Relaxed structures from a DFT study of interstitial H near the interface of SiO2 on Si0.5Ge0.5(001) strained to Si

They can include metastable forms and reference structures, such as a clean host or a free molecule. Learned potentials proposed many of the starting structures, and made any amorphous part.

A periodic cell (Ge88H13O138Si178, charge +1), relaxed in HSE06:
417
Lattice="10.8886 10.8886 0 -10.8886 10.8886 0 0.5626 0.159 30.5215" pbc="T T T"
O -8.04 8.169 0.136
O 2.863 8.158 0.151
O -2.516 2.668 0.267
O -2.524 13.564 0.266
Si 1.696 7.078 0.59
Si -6.96 9.319 0.621
Si 3.936 9.315 0.631
Si -6.488 15.042 0.623
Si 4.401 15.045 0.623
Si 1.691 17.973 0.584
Si -1.75 9.104 0.742
Si -9.567 12.105 0.705
Si 1.32 12.104 0.697
Si -1.746 19.995 0.747
Si -1.444 3.778 0.847
Si -3.383 7.337 0.772
Si -3.608 12.427 0.761
Si 7.286 12.423 0.765
Si -1.45 14.673 0.843
Si -3.382 18.229 0.774
Si 2.813 5.401 1.874
Ge -5.278 8.217 1.925
Ge 5.623 8.222 1.943
Si 2.815 16.301 1.865
Si -2.576 5.486 2.012
Ge 0.13 8.223 1.959
Si -8.081 10.864 2.012
Si 2.808 10.867 2.009
Ge -5.181 13.675 2.042
Ge 5.712 13.675 2.039
Si -2.579 16.38 2.015
Ge 0.132 19.114 1.965
Si -2.606 10.82 2.112
Si 8.289 10.82 2.122
Ge 0.116 2.625 2.167
Ge 0.117 13.52 2.155
Ge -6.68 6.77 3.313
Ge 4.21 6.766 3.31
Si 1.542 4.077 3.383
Ge -1.175 6.788 3.431
Si -9.4 9.541 3.43
Si 1.484 9.543 3.421
Ge -6.68 12.275 3.36
Ge 4.213 12.274 3.358
Si 1.539 14.979 3.367
Ge -1.176 17.68 3.436
Si -3.877 4.147 3.468
Si 6.884 9.548 3.476
Si -4.028 9.552 3.452
Ge -1.266 12.165 3.545
Si -3.881 15.038 3.467
Ge 9.63 12.157 3.561
Si 2.871 8.174 4.739
Ge 0.18 5.386 4.843
Si -8.015 8.173 4.751
Si -2.618 8.187 4.76
Si -8.009 13.649 4.793
Si 2.889 13.674 4.769
Ge -5.332 16.323 4.831
Ge 0.183 16.28 4.84
Ge 5.562 16.322 4.829
Si -2.583 19.082 4.799
Si -2.571 2.762 4.855
Ge 0.141 10.81 4.908
Ge -5.358 10.894 4.859
Ge 5.541 10.898 4.861
Si -2.574 13.653 4.851
Ge 0.151 21.694 4.928
Ge -3.911 6.818 6.226
Ge 1.578 6.807 6.21
Si -6.733 9.514 6.212
Si -1.334 9.504 6.211
Si 4.155 9.508 6.201
Ge -9.338 12.262 6.233
Ge -3.932 12.278 6.24
Ge 1.533 12.303 6.184
Ge 6.968 12.273 6.25
Si -6.699 14.973 6.227
Si -1.226 14.962 6.241
Si 4.193 14.979 6.23
Ge -3.912 17.705 6.223
Ge 1.573 17.691 6.217
Si -1.221 4.067 6.251
Si -1.275 20.375 6.271
Ge 0.061 8.149 7.549
Si -2.573 5.404 7.624
Si 2.864 5.403 7.65
Ge -5.319 8.21 7.626
Ge 5.583 8.226 7.628
Si -8.041 10.846 7.634
Si -2.608 10.864 7.644
Si 2.868 10.915 7.567
Ge -5.312 13.658 7.648
Ge 5.587 13.664 7.644
Si -2.576 16.295 7.622
Ge 0.148 19.052 7.633
Ge 0.153 2.739 7.665
Si 8.3 10.865 7.65
Ge 0.152 13.64 7.658
Si 2.879 16.309 7.651
Si 1.289 9.73 8.806
Ge 4.299 6.719 9.028
Ge -1.238 6.772 9.049
Si -3.945 9.541 9.046
Ge -6.703 12.244 9.018
Ge 4.184 12.263 9.022
Si -3.874 14.948 9.04
Si 1.549 14.968 9.048
Ge -1.233 17.655 9.034
Si 1.514 20.405 9.038
Si 1.551 4.064 9.061
Si 6.964 9.54 9.053
Ge -1.262 12.246 9.059
Ge 9.637 12.239 9.076
Si 6.99 14.979 9.051
Ge 4.206 17.702 9.067
H 2.153 8.652 9.545
Si -2.603 8.166 10.399
Ge -5.329 10.889 10.45
Ge 5.578 10.906 10.433
Si -2.582 19.053 10.403
Ge 0.17 5.389 10.464
Ge 0.117 10.869 10.508
Si -8 13.62 10.454
Si -2.58 13.633 10.486
Si 2.887 13.644 10.451
Si 8.304 13.647 10.478
Ge -5.221 16.25 10.49
Ge 0.157 16.274 10.456
Ge 5.616 16.307 10.465
Si 2.848 19.096 10.46
Ge 0.147 21.724 10.47
Ge 3.087 7.939 10.748
Si -1.289 9.458 11.816
Si 9.605 9.482 11.815
Si -1.225 4.074 11.881
Ge -3.881 6.805 11.879
Si -6.723 9.576 11.851
Si 4.243 9.645 11.932
Ge -9.323 12.229 11.859
Ge 1.585 12.246 11.862
Ge -3.967 12.277 11.888
Ge 6.922 12.297 11.893
Si -6.662 14.945 11.866
Si -1.219 14.957 11.878
Si 4.23 14.968 11.862
Ge -3.858 17.69 11.879
Ge 1.546 17.663 11.861
Si 1.486 6.674 11.961
Ge 0.081 8.101 13.222
Ge -5.314 8.242 13.196
Ge 5.614 8.225 13.231
Si -2.65 10.79 13.184
Si 8.232 10.797 13.179
Ge 0.07 19.006 13.219
Ge 0.176 2.716 13.254
Si -2.54 5.412 13.295
Si 2.917 5.37 13.292
Si -8.016 10.882 13.332
Ge 0.18 13.61 13.259
Si -2.529 16.294 13.301
Si 2.923 16.296 13.264
Si 2.866 10.903 13.364
Ge -5.329 13.671 13.386
Ge 5.556 13.689 13.381
Ge -1.272 12.132 14.508
Ge 9.611 12.134 14.509
Ge 4.262 6.843 14.64
Si 1.471 9.435 14.566
Si 1.601 14.949 14.646
Ge 4.267 17.74 14.634
Si 1.466 20.332 14.561
Si 1.59 4.029 14.67
Si -3.973 9.526 14.662
Si 6.938 9.536 14.685
Si -3.865 15.029 14.74
Si 7.024 15.035 14.745
Ge -1.248 6.773 14.776
Ge -6.717 12.272 14.839
Ge 4.179 12.297 14.85
Ge -1.238 17.666 14.773
Si 0.056 10.718 15.868
Si 0.057 21.611 15.868
Si 2.808 8.165 15.988
Si -2.51 13.541 15.96
Si 8.379 13.544 15.964
Si 2.804 19.057 15.979
Ge 0.253 5.37 16.085
Ge -5.062 5.718 16.124
Ge 5.825 5.706 16.127
Si -2.635 8.233 16.087
Si 8.268 8.228 16.099
Ge 0.258 16.261 16.081
Si 3.016 2.972 16.244
Ge -5.258 10.87 16.178
Ge 5.629 10.878 16.182
Si 3.014 13.889 16.234
O 1.084 0.889 16.58
O 1.091 11.765 16.581
Si -0.803 3.603 17.243
Si -0.803 14.491 17.232
Si 4.235 4.592 17.362
Si 1.833 6.567 17.396
Si -6.9 9.598 17.368
Si 3.991 9.602 17.371
Si -1.45 9.747 17.364
Si 9.444 9.752 17.371
Si -3.566 12.05 17.415
Si 7.324 12.054 17.42
Si 4.239 15.495 17.362
Si 1.835 17.462 17.395
Si 0.805 1.996 17.73
O 2.301 2.639 17.733
Si 0.805 12.885 17.72
O 2.293 13.542 17.716
Ge -3.94 7.179 17.792
Ge 6.947 7.176 17.791
O 3.074 5.628 17.904
O -2.463 10.932 17.9
O 8.424 10.933 17.903
O 3.078 16.529 17.909
H -7.81 10.566 18.038
H 3.074 10.563 18.04
H -1.242 4.011 18.588
O -5.858 14.858 18.634
H -1.239 14.898 18.578
O 5.029 14.859 18.63
O 1.109 7.196 18.705
O -0.887 8.943 18.674
O -4.07 12.903 18.707
O 6.819 12.904 18.713
O 1.107 18.089 18.704
O -0.884 19.841 18.686
Si -5.547 8.554 18.909
Si 5.343 8.554 18.909
O 0.326 12.102 19.048
O 0.32 1.205 19.05
O -3.333 4.474 19.425
Si -0.244 7.666 19.444
Si -4.553 14.288 19.387
Si 6.332 14.292 19.388
O -3.329 15.359 19.423
Si -0.243 18.557 19.446
O -1.283 6.412 19.479
O -1.285 17.304 19.477
Si -2.861 6.02 19.67
O 5.941 9.848 19.739
O -4.951 9.85 19.737
Si -2.861 16.906 19.668
O -6.121 7.531 20.058
O 4.763 7.532 20.055
Si 0.051 1.244 20.641
Si 0.051 12.137 20.637
O 0.174 8.155 20.922
O -5.025 13.985 20.882
O 5.857 13.991 20.882
O 0.176 19.039 20.928
O -1.536 12.081 21.008
O 9.355 12.08 21.014
O 0.696 2.615 21.16
Si -5.234 10.411 21.237
Si 5.656 10.41 21.238
O 0.721 10.79 21.248
O 0.691 13.507 21.162
O -3.129 17.204 21.25
O -3.128 6.319 21.252
O -10.167 10.786 21.253
O -6.227 11.677 21.297
O 4.665 11.677 21.297
O -7.611 13.866 21.52
O 3.273 13.86 21.523
Si -6.305 7.675 21.666
Si 4.581 7.674 21.664
Si -6.158 13.231 21.744
Si 4.728 13.231 21.745
O -3.828 10.895 21.836
O 7.061 10.893 21.84
O 1.611 4.974 21.91
Si 0.064 9.45 21.883
O 1.612 15.864 21.91
Si 0.064 20.335 21.887
O 3.059 7.274 22.015
O 3.061 18.163 22.017
Si 1.801 3.355 22.066
O -5.935 9.204 22.066
O 4.953 9.203 22.066
O -1.515 9.722 22.13
O 9.374 9.719 22.133
Si -2.277 11.148 22.118
Si 8.613 11.144 22.122
Si 1.797 14.245 22.068
O -5.339 6.687 22.488
O 5.547 6.683 22.482
Si -3.849 6.112 22.694
Si -3.851 17 22.692
Si 2.342 6.081 22.835
Si 2.344 16.969 22.835
O -3.89 4.556 23.153
O -3.89 15.444 23.153
O 0.8 9.168 23.28
O -5.659 13.415 23.272
O 5.229 13.415 23.272
O 0.799 20.054 23.285
O 1.531 2.826 23.563
O 3.483 5.257 23.63
O -2.142 11.848 23.557
O 8.748 11.843 23.561
O 1.524 13.718 23.565
O 3.484 16.142 23.628
O 1.344 6.7 23.934
O -3.143 6.96 23.877
O 1.349 17.587 23.937
O -3.149 17.851 23.874
Si -4.671 14.387 24.11
Si 6.217 14.387 24.11
H 1.97 3.236 24.311
H 1.965 14.127 24.313
Si 0.682 8.075 24.457
Si 0.68 18.958 24.461
O -0.849 7.77 24.78
O -0.851 18.646 24.777
Si -2.784 12.098 25.007
Si 8.104 12.098 25.01
O -3.668 13.45 24.954
O 7.221 13.45 24.953
Si 3.93 5.117 25.162
Si -2.281 7.227 25.218
O -5.546 15.239 25.171
O 5.343 15.238 25.172
Si 3.93 16.005 25.162
Si -2.286 18.113 25.215
O -3.684 10.807 25.435
O 7.201 10.809 25.438
O 2.752 4.211 25.818
O 4.063 6.566 25.843
O 1.393 8.632 25.775
O 2.752 15.101 25.82
O 4.064 17.456 25.839
O 1.383 19.516 25.783
O -2.13 5.826 26.03
O -1.552 12.333 26.024
O 9.334 12.333 26.029
O -2.144 16.711 26.027
O -2.924 8.369 26.177
O 7.965 8.37 26.174
O -5.438 8.829 26.212
O 5.45 8.829 26.213
Si -3.997 9.557 26.424
Si 6.891 9.557 26.425
H -8.052 10.612 26.374
H 2.841 10.616 26.379
O 0.784 2.672 26.668
O 0.784 13.562 26.67
Si -6.328 7.664 26.919
Si 4.56 7.664 26.922
Si -8.729 9.44 26.939
Si 2.162 9.443 26.938
Si -0.711 2.233 27.147
Si 2.054 3.559 27.118
Si -0.712 13.121 27.145
Si 2.055 14.448 27.12
O -1.494 3.617 27.493
Si -1.886 5.194 27.498
O -1.498 14.504 27.49
Si -1.89 16.081 27.494
O -7.621 8.405 27.553
O 3.268 8.406 27.556
O -7.734 13.515 27.838
O 3.157 13.514 27.836
O -3.974 10.177 27.928
O 6.916 10.175 27.93
O -5.563 15.056 27.927
O 5.328 15.051 27.928
O -5.459 6.843 28.025
O 5.431 6.846 28.027
O 1.639 4.758 28.103
O 1.102 9.945 28.057
O 1.641 15.645 28.108
O 1.104 20.835 28.061
O -0.674 6.036 28.2
O -0.673 16.925 28.185
O -3.255 5.368 28.333
O -5.48 12.362 28.27
O 5.409 12.358 28.281
O -3.254 16.256 28.338
O -0.522 12.068 28.37
O 10.368 12.069 28.372
Si -6.291 13.732 28.523
Si 4.598 13.729 28.526
Si 6.051 16.349 28.596
Si -4.838 16.351 28.599
Si -4.717 11.13 29.001
Si 6.176 11.125 29.006
Si 0.604 5.53 29.063
Si 0.14 10.756 29.068
Si 11.031 10.758 29.072
Si 0.6 16.422 29.057
O -0.969 9.74 29.688
O 9.921 9.744 29.693
O 1.435 6.711 29.788
O -5.784 10.233 29.828
O 5.112 10.225 29.835
O 1.426 17.605 29.784
H -3.104 7.245 29.865
H -3.113 18.141 29.869
O -3.628 11.802 29.98
O 7.267 11.794 29.985
O 0.028 4.485 30.139
O -6.466 14.05 30.104
O 4.42 14.053 30.105
O 0.015 15.382 30.133
H 2.485 2.258 30.231
O 5.78 5.392 30.204
H 2.485 13.138 30.219
O 5.783 16.279 30.202
O -9.933 11.212 30.389
O 0.954 11.207 30.387

A periodic cell (Ge88H13O138Si178, net moment 1 μB), relaxed in HSE06:
417
Lattice="10.8886 10.8886 0 -10.8886 10.8886 0 0.5626 0.159 30.5215" pbc="T T T"
O -8.054 8.188 0.123
O 2.859 8.163 0.149
O -2.516 2.67 0.263
O -2.531 13.573 0.261
Si 1.693 7.083 0.594
Si -6.968 9.328 0.618
Si 3.932 9.32 0.635
Si -6.491 15.045 0.628
Si 4.399 15.052 0.625
Si 1.684 17.986 0.578
Si -1.753 9.109 0.744
Si -9.569 12.111 0.71
Si 1.319 12.109 0.699
Si -1.447 3.782 0.847
Si -3.388 7.342 0.77
Si -3.612 12.434 0.762
Si 7.283 12.429 0.766
Si -1.456 14.68 0.845
Si -3.387 18.235 0.778
Si -1.75 20 0.75
Si 2.809 5.405 1.877
Ge -5.287 8.223 1.918
Ge 5.618 8.226 1.948
Si 2.81 16.316 1.854
Si -2.58 5.491 2.01
Ge 0.127 8.229 1.962
Si -8.083 10.871 2.017
Si 2.804 10.872 2.011
Ge -5.184 13.679 2.048
Ge 5.709 13.681 2.039
Si -2.584 16.386 2.019
Ge 0.126 19.119 1.969
Si -2.611 10.827 2.11
Si 8.284 10.825 2.124
Ge 0.111 2.629 2.17
Ge 0.111 13.525 2.152
Ge -6.684 6.776 3.312
Ge 4.204 6.772 3.317
Si 1.534 14.999 3.35
Si 1.537 4.08 3.386
Ge -1.182 6.793 3.431
Si -9.403 9.545 3.433
Si 1.479 9.55 3.425
Si -4.038 9.558 3.443
Ge -6.685 12.282 3.367
Ge 4.209 12.284 3.357
Ge -1.184 17.688 3.442
Si -3.879 4.151 3.468
Si 6.879 9.556 3.478
Ge -1.27 12.17 3.545
Si -3.886 15.045 3.473
Ge 9.625 12.161 3.565
Si 2.865 8.18 4.745
Si 2.882 13.701 4.748
Ge -5.327 5.439 4.83
Ge 0.177 5.393 4.843
Si -8.018 8.176 4.753
Si -2.628 8.198 4.751
Si -8.013 13.657 4.8
Ge -5.337 16.328 4.838
Ge 0.179 16.285 4.839
Si -2.595 19.087 4.806
Si -2.575 2.766 4.86
Ge 0.138 10.82 4.914
Ge -5.359 10.899 4.86
Ge 5.532 10.903 4.862
Si -2.577 13.658 4.853
Ge 0.147 21.698 4.932
Ge -3.907 6.822 6.225
Ge 1.569 6.811 6.213
Si -6.733 9.516 6.214
Si -1.341 9.504 6.205
Si 4.144 9.523 6.204
Ge -9.341 12.266 6.238
Ge -3.934 12.281 6.244
Ge 1.534 12.335 6.16
Si -6.706 14.983 6.237
Si -1.231 14.97 6.243
Si 4.192 14.982 6.227
Ge -3.929 17.718 6.237
Ge 1.571 17.694 6.218
Si -1.222 4.071 6.252
Ge 6.962 12.275 6.252
Si -1.28 20.379 6.275
Ge 0.055 8.163 7.538
Si 2.838 10.941 7.536
Si -2.57 5.409 7.628
Ge -5.316 8.212 7.628
Ge 5.553 8.23 7.642
Si -8.041 10.849 7.636
Si -2.605 10.869 7.643
Ge 5.579 13.661 7.65
Si -2.584 16.3 7.622
Ge 0.145 19.053 7.636
Ge 0.151 2.744 7.671
Si 2.86 5.42 7.659
Si 8.292 10.864 7.656
Ge 0.147 13.642 7.654
Ge -5.312 13.665 7.651
Si 2.877 16.309 7.651
Si 1.291 9.741 8.75
Ge -1.225 6.776 9.043
Si -3.939 9.541 9.046
Ge -6.702 12.247 9.02
Ge 4.173 12.248 9.014
Si -3.878 14.955 9.047
Si 1.548 14.964 9.047
Si 6.992 14.976 9.05
Ge -1.237 17.656 9.037
Si 1.514 20.406 9.04
Si 1.549 4.072 9.066
Ge 4.267 6.741 9.063
Si 6.952 9.539 9.057
Ge 9.633 12.239 9.078
Ge -1.264 12.251 9.062
Ge 4.208 17.701 9.067
H 2.197 8.793 9.603
Si -2.593 8.165 10.398
Si 8.3 8.164 10.406
Ge -5.325 10.89 10.449
Ge 5.556 10.889 10.444
Si 2.888 13.635 10.448
Ge 0.174 5.397 10.476
Ge 0.125 10.861 10.464
Si -8 13.623 10.457
Si -2.582 13.638 10.48
Si 8.302 13.643 10.485
Ge -5.235 16.262 10.479
Ge 0.156 16.272 10.454
Ge 5.619 16.304 10.466
Si 2.851 19.096 10.46
Ge 0.146 21.725 10.474
Ge 3.098 7.906 10.826
Si -1.265 9.459 11.802
Si 9.603 9.48 11.817
Ge 1.587 12.219 11.847
Si -1.219 4.07 11.882
Ge -3.872 6.802 11.876
Si -6.719 9.575 11.851
Ge -9.32 12.23 11.86
Ge -3.96 12.276 11.887
Ge 6.916 12.283 11.89
Si -6.662 14.951 11.866
Si -1.215 14.951 11.878
Si 4.233 14.959 11.858
Ge -3.865 17.687 11.881
Ge 1.548 17.661 11.859
Si 1.505 6.651 11.983
Si 4.26 9.601 11.957
Ge 0.09 8.09 13.213
Ge -5.308 8.238 13.191
Si -2.635 10.783 13.171
Si 8.234 10.792 13.188
Ge 0.193 13.596 13.245
Ge 0.073 19.005 13.217
Ge 0.184 2.717 13.262
Si -2.534 5.408 13.296
Si 2.912 5.35 13.308
Ge 5.643 8.231 13.258
Si -8.013 10.881 13.334
Si -2.527 16.292 13.296
Si 2.928 16.29 13.259
Si 2.878 10.888 13.354
Ge -5.327 13.67 13.38
Ge 5.558 13.682 13.382
Ge -1.263 12.126 14.5
Ge 9.617 12.131 14.508
Ge 4.267 6.839 14.634
Si 1.476 9.427 14.561
Si 1.608 14.938 14.638
Ge 4.271 17.736 14.629
Si 1.468 20.33 14.561
Si 1.604 4.007 14.696
Si -3.96 9.523 14.653
Si 6.967 9.526 14.714
Si -3.863 15.026 14.737
Si 7.031 15.027 14.745
Ge -1.238 6.77 14.775
Ge -6.71 12.272 14.841
Ge 4.18 12.285 14.848
Ge -1.233 17.66 14.771
Si 0.062 10.71 15.862
Si 0.06 21.608 15.871
Si 2.815 8.16 15.987
Si -2.505 13.535 15.95
Si 8.388 13.539 15.969
Si 2.808 19.052 15.977
Ge 0.26 5.364 16.089
Ge -5.059 5.712 16.12
Ge 5.824 5.7 16.125
Si -2.63 8.226 16.085
Si 8.294 8.22 16.122
Ge 0.267 16.254 16.073
Ge -5.247 10.865 16.169
Ge 5.639 10.875 16.186
Si 3.021 13.88 16.23
Si 3.021 2.953 16.268
O 1.09 0.882 16.586
O 1.094 11.755 16.586
Si -0.799 14.488 17.223
Si -0.794 3.598 17.251
Si 4.24 4.586 17.37
Si 1.84 6.563 17.397
Si -6.891 9.595 17.36
Si 3.997 9.598 17.369
Si -1.446 9.743 17.358
Si 9.46 9.748 17.388
Si -3.558 12.047 17.408
Si 7.333 12.048 17.425
Si 4.242 15.489 17.357
Si 1.84 17.456 17.392
Si 0.812 1.987 17.739
Si 0.808 12.882 17.715
O 2.296 13.54 17.713
O 2.315 2.612 17.762
Ge -3.94 7.176 17.788
Ge 6.95 7.165 17.791
O 3.078 5.622 17.913
O -2.457 10.929 17.9
O 8.432 10.927 17.916
O 3.084 16.523 17.911
H -7.798 10.564 18.032
H 3.086 10.557 18.051
H -1.237 3.998 18.598
O -5.852 14.863 18.649
H -1.235 14.897 18.569
O 5.034 14.852 18.627
O 1.114 7.192 18.71
O -0.883 8.942 18.672
O -4.064 12.902 18.701
O 6.83 12.9 18.722
O 1.111 18.08 18.705
O -0.862 19.854 18.713
Si 5.349 8.549 18.904
Si -5.546 8.55 18.904
O 0.329 12.108 19.05
O 0.32 1.191 19.056
O -3.331 4.474 19.431
Si -0.241 7.663 19.439
Si -4.543 14.284 19.387
Si 6.336 14.288 19.386
O -3.318 15.353 19.436
O -1.282 6.411 19.48
O -1.281 17.307 19.483
Si -0.233 18.553 19.453
Si -2.86 6.021 19.665
O -4.95 9.845 19.74
O 5.95 9.839 19.744
Si -2.858 16.905 19.669
O -6.124 7.53 20.057
O 4.76 7.53 20.052
Si 0.055 1.232 20.644
Si 0.048 12.136 20.634
O 0.173 8.152 20.922
O -5.012 13.971 20.884
O 5.856 13.99 20.881
O 0.19 19.024 20.94
O -1.539 12.078 21.004
O 9.359 12.07 21.022
O 0.702 2.603 21.166
Si -5.235 10.406 21.236
Si 5.661 10.401 21.239
O 0.718 10.788 21.247
O 0.685 13.503 21.175
O -3.127 6.321 21.25
O -10.162 10.777 21.262
O -6.23 11.672 21.301
O 4.672 11.671 21.299
O -3.126 17.205 21.254
O 3.271 13.848 21.522
O -7.604 13.867 21.517
Si -6.306 7.673 21.664
Si 4.578 7.67 21.658
Si -6.153 13.227 21.742
Si 4.73 13.226 21.742
O -3.831 10.892 21.84
O 7.065 10.881 21.849
O 1.61 4.967 21.912
Si 0.061 9.448 21.879
O 1.615 15.857 21.912
Si 0.07 20.324 21.892
O 3.055 7.272 22.013
O 3.061 18.16 22.019
Si 1.807 3.349 22.066
O -5.937 9.201 22.069
O 4.953 9.197 22.067
O -1.517 9.72 22.13
O 9.379 9.706 22.136
Si -2.279 11.146 22.115
Si 8.617 11.132 22.126
Si 1.799 14.238 22.071
O -5.339 6.685 22.487
O 5.541 6.675 22.477
Si -3.848 6.113 22.69
Si -3.855 16.998 22.689
Si 2.339 6.078 22.833
Si 2.345 16.964 22.835
O -3.889 4.557 23.152
O -3.891 15.443 23.153
O 0.797 9.168 23.277
O -5.66 13.412 23.272
O 5.228 13.415 23.271
O 0.8 20.048 23.295
O 1.545 2.819 23.564
O 3.48 5.258 23.631
O -2.142 11.848 23.554
O 8.754 11.831 23.566
O 1.533 13.716 23.572
O 3.486 16.139 23.629
O 1.339 6.699 23.929
O -3.144 6.961 23.876
O 1.348 17.579 23.938
O -3.164 17.853 23.878
Si -4.673 14.386 24.108
Si 6.218 14.387 24.106
H 1.98 3.236 24.312
H 1.973 14.13 24.318
Si 0.68 8.074 24.454
Si 0.675 18.947 24.464
O -0.85 7.772 24.78
O -0.857 18.633 24.77
O 7.225 13.45 24.945
Si -2.782 12.099 25.004
Si 8.105 12.096 25.01
O -3.667 13.45 24.953
Si 3.929 5.117 25.163
Si -2.282 7.229 25.217
O -5.548 15.238 25.17
O 5.345 15.236 25.172
Si 3.934 16.006 25.162
Si -2.294 18.112 25.215
O -3.681 10.809 25.435
O 7.198 10.811 25.441
O 2.75 4.211 25.818
O 4.063 6.566 25.845
O 1.395 8.63 25.771
O 2.753 15.108 25.824
O 4.069 17.459 25.834
O 1.37 19.498 25.794
O -2.129 5.827 26.028
O -1.548 12.336 26.019
O 9.333 12.335 26.03
O -2.156 16.709 26.026
O -2.926 8.37 26.177
O 7.966 8.375 26.174
O -5.438 8.834 26.211
O 5.45 8.828 26.212
Si -3.997 9.561 26.425
Si 6.889 9.559 26.428
H -8.064 10.601 26.358
H 2.838 10.616 26.376
O 0.783 2.674 26.668
O 0.784 13.569 26.671
Si -6.327 7.666 26.917
Si 4.56 7.665 26.923
Si -8.736 9.434 26.938
Si 2.16 9.443 26.936
Si -0.711 2.235 27.148
Si 2.052 3.562 27.119
Si -0.712 13.124 27.144
Si 2.054 14.454 27.124
O -1.495 3.619 27.49
Si -1.885 5.197 27.498
O -7.622 8.405 27.55
O -1.503 14.504 27.486
Si -1.895 16.082 27.494
O 3.267 8.408 27.554
O -7.736 13.519 27.838
O 3.156 13.518 27.836
O -3.975 10.183 27.927
O 6.912 10.177 27.931
O -5.567 15.062 27.926
O 5.328 15.054 27.925
O -5.458 6.846 28.02
O 5.432 6.85 28.027
O 1.637 4.763 28.1
O 1.096 9.945 28.05
O 1.64 15.65 28.111
O 1.102 20.837 28.06
O -0.674 6.039 28.198
O -0.674 16.927 28.174
O -3.256 5.369 28.329
O -5.481 12.368 28.263
O 5.406 12.36 28.28
O -3.257 16.255 28.34
O -0.523 12.069 28.366
O 10.368 12.07 28.371
Si -6.293 13.736 28.524
Si 4.597 13.733 28.528
Si -4.84 16.354 28.603
Si 6.051 16.352 28.596
Si -4.72 11.137 29
Si 6.173 11.128 29.01
Si 0.603 5.533 29.065
Si 0.139 10.757 29.068
Si 11.031 10.76 29.075
Si 0.594 16.43 29.057
O -0.971 9.744 29.687
O 9.921 9.747 29.694
O 1.434 6.714 29.788
O -5.79 10.243 29.824
O 5.109 10.228 29.836
O 1.417 17.618 29.777
H -3.106 7.253 29.862
H -3.116 18.147 29.871
O -3.632 11.812 29.976
O 7.266 11.799 29.983
O 0.025 4.485 30.136
O -6.465 14.053 30.103
O 4.419 14.06 30.104
O 0.003 15.393 30.129
H 2.484 2.265 30.238
O 5.776 5.394 30.205
H 2.484 13.143 30.22
O 5.783 16.284 30.199
O -9.928 11.216 30.385
O 0.958 11.211 30.379
